With DFT-PBEsol, we obtain for Sn₂Ga₃FeSc₃ [P6̄2m] (remark: without LO-TO splitting) a highest optical phonon frequency at Γ of 254 cm^-1.

With PET-OMat-S (machine-learned potential), we obtain for NiSiP₂ [P3m1] (remark: without LO-TO splitting) a highest optical phonon frequency at Γ of 523 cm^-1.

Calculations on Nb₃TiC₂As₂ [P3m1] with PET-MAD-S 1.6 (machine-learned potential) (remark: without LO-TO splitting) yield a highest optical phonon frequency at Γ of 546 cm^-1.

With SevenNet-l3i5 (machine-learned potential), we obtain for InHfSe₂ [R3m] (remark: without LO-TO splitting) a highest optical phonon frequency at Γ of 209 cm^-1.

Calculations on CuNiCo [P4mm] with DFT-PBEsol (remark: without LO-TO splitting) yield a highest optical phonon frequency at Γ of 296 cm^-1.

Calculations on Sc2Mn2Ga2C [C2/m] with DFT-PBEsol (remark: without LO-TO splitting) yield a highest optical phonon frequency at Γ of 805 cm^-1.

Calculations on SnRuLa₃ [P2₁/m] with DFT-PBEsol (remark: without LO-TO splitting) yield a highest optical phonon frequency at Γ of 166 cm^-1.

With PET-OMat-S (machine-learned potential), we obtain for Al₃NiSc₃Si₂ [P6̄2m] (remark: without LO-TO splitting) a highest optical phonon frequency at Γ of 362 cm^-1.

With DFT-PBEsol, we obtain for CaCuAl [Pnma] (remark: without LO-TO splitting) a highest optical phonon frequency at Γ of 268 cm^-1.

With DFT-PBEsol, we obtain for NiV [P4/mmm] (remark: without LO-TO splitting) a highest optical phonon frequency at Γ of 283 cm^-1.

Calculations on ScTiPd2 [P4/mmm] with DFT-PBEsol (remark: without LO-TO splitting) yield a highest optical phonon frequency at Γ of 250 cm^-1.

With DFT-PBEsol, we obtain for GaInNAs [P3m1] (remark: without LO-TO splitting) a highest optical phonon frequency at Γ of 539 cm^-1.

With MACE-MPA-0 (machine-learned potential), we obtain for Cs2PbBrI3 [Immm] (remark: without LO-TO splitting) a highest optical phonon frequency at Γ of 88 cm^-1.

Calculations on NiCo₄Fe₅ [P4/m] with DFT-PBEsol (remark: without LO-TO splitting) yield a highest optical phonon frequency at Γ of 293 cm^-1.

With DFT-PBEsol, we obtain for B₅As₃Sb₂ [C2] (remark: without LO-TO splitting) a highest optical phonon frequency at Γ of 671 cm^-1.

With DFT-PBEsol, we obtain for Pd7Au5 [C2/m] (remark: without LO-TO splitting) a highest optical phonon frequency at Γ of 201 cm^-1.

Calculations on CoFeTi₂Sb₂ [R3m] with PET-OMat-S (machine-learned potential) (remark: without LO-TO splitting) yield a highest optical phonon frequency at Γ of 272 cm^-1.

With DFT-PBEsol, we obtain for MgAgInSe3 [Cm] (remark: without LO-TO splitting) a highest optical phonon frequency at Γ of 290 cm^-1.

With PET-OMAD-S (machine-learned potential), we obtain for RhIrLa₂B₂N₂ [P4̄m2] (remark: without LO-TO splitting) a highest optical phonon frequency at Γ of 980 cm^-1.

With DFT-PBEsol, we obtain for GaInNSb [Pmn2₁] (remark: without LO-TO splitting) a highest optical phonon frequency at Γ of 540 cm^-1.

With DFT-PBEsol, we obtain for Cu₂RhBa [R3m] (remark: without LO-TO splitting) a highest optical phonon frequency at Γ of 239 cm^-1.

With MEAM (force field), we obtain for MnCoNi2 [I4/mmm] (remark: without LO-TO splitting) a highest optical phonon frequency at Γ of 292 cm^-1.

Calculations on Ni₃HfGe₂ [P6₃/mmc] with SevenNet-0 (machine-learned potential) (remark: without LO-TO splitting) yield a highest optical phonon frequency at Γ of 222 cm^-1.

With SevenNet-0 (machine-learned potential), we obtain for Al₃Cu₃Ni [R3m] (remark: without LO-TO splitting) a highest optical phonon frequency at Γ of 360 cm^-1.

With PET-MAD-S 1.6 (machine-learned potential), we obtain for Al₄Pt₂Ru [R3̄m] (remark: without LO-TO splitting) a highest optical phonon frequency at Γ of 337 cm^-1.

Calculations on Mn₂NbZr [P4/mmm] with MACE-MPA-0 (machine-learned potential) (remark: without LO-TO splitting) yield a highest optical phonon frequency at Γ of 220 cm^-1.

With DFT-PBEsol, we obtain for IrSrBN [P4/nmm] (remark: without LO-TO splitting) a highest optical phonon frequency at Γ of 1231 cm^-1.

Calculations on MoW₂SiC₄ [P3m1] with DFT-PBEsol (remark: without LO-TO splitting) yield a highest optical phonon frequency at Γ of 777 cm^-1.

Calculations on ordered In₀.₅Ga₀.₅Bi [I4̄2d] with DFT-PBEsol (remark: without LO-TO splitting) yield a highest optical phonon frequency at Γ of 177 cm^-1.

Calculations on Zn₂MgSr [R3̄m] with DFT-PBEsol (remark: without LO-TO splitting) yield a highest optical phonon frequency at Γ of 281 cm^-1.

With DFT-PBEsol, we obtain for BiAsTe₃ [P2₁/m] (remark: without LO-TO splitting) a highest optical phonon frequency at Γ of 190 cm^-1.

Calculations on BaSrZnP2 [Cmc21] with PET-MAD-S 1.6 (machine-learned potential) (remark: without LO-TO splitting) yield a highest optical phonon frequency at Γ of 277 cm^-1.